We ran r²SCAN+rVV10 on perovskite-phase BaTiO₃ with 1 yttrium substituted for titanium and 1 hydrogen interstitial for every 8 formula units (minimum-energy configuration among those examined, symmetry P1, at zero applied stress) (remark: not checked against measurements) and found that its CN_eff(Ti) is 4.6, its maximum titanium offset with respect to its site in the ideal structure is 0.33 Å, its average Y bond length is 2.217 Å, its minimum bond length around Y is 2.207 Å, its CN_eff(Y) is 6 and its maximum yttrium offset with respect to its site in the ideal structure is 0.06 Å.